Simulation summary

We ran PBEsol+D3(BJ)-ATM+SOC on tetragonal Ag1 Cs1 Po1 in #129 (+3% biaxial strain in the (001) plane, other dimensions held) (remark: without LO-TO splitting) and found that its highest-frequency Γ mode without LO–TO splitting is 93 cm^-1.
When orthorhombic Ag2 Mg3 Zn1 in #65 is calculated with HSE, the DOS within ~0.2 eV of E_F is 0.246 states/eV per atom.